{"formula": "4H-SiC", "case": "aluminum–boron complex (AlSi–BC), 4H polytype, charge -1, spin 1/2, on the hexagonal site of Si and the quasi-cubic site of C, about Cs symmetry, nucleus: C with 4 Si at 1.87 to 1.91 Å, 2.98 Å from the atom with the most spin, mean of 2 alike", "xc": "HSE06 hybrid DFT", "principal ¹³C hyperfine coupling constant of smallest magnitude [MHz]": 11.3, "intermediate-magnitude principal value of the ¹³C hyperfine tensor [MHz]": 11.5, "A(¹³C) principal value (largest in magnitude) [MHz]": 27.9, "core-polarization correction to the ¹³C Fermi-contact hyperfine coupling [MHz]": -5.86}